Simulation summary

When a surface Al atom (bonded to F and 3 N; 1.7 Å below the adsorbate-free surface's top heavy atom) beside intact adsorbed SiH4 on F-covered AlN(0001) (3 F per 4 topmost Al) (adsorbed at an areal density of 1.00/nm²) is calculated with r²SCAN ΔSCF on r²SCAN+rVV10 geometries (remark: its lab check passed, but had no case like this; the slab has an unscreened polarization field; a bond of the surface opens), the Al 2p3/2 core-level shift from the substrate line (final-state part only) is 0.42 eV.